compound & system & theory & remark & ¹⁷O QCC (C_Q) [MHz] \\
\hline
melt-quenched amorphous InGaZnO$_4$ (quench rate 3 K/ps) & O atom (bonded to 1 Ga and 2 Zn; 2.56 Å from the defect) at interstitial H (charge -1; as H on metal; nearest metals Ga at 1.6 Å, Zn at 1.8 Å, Zn at 2.5 Å, Ga at 2.6 Å and Zn at 2.7 Å) & LAK on r2SCAN geometries & such values missed their lab check; a learned potential made the glass; usually not the lowest form at this charge; the sign means little, as η is near 1 & 3.19 \\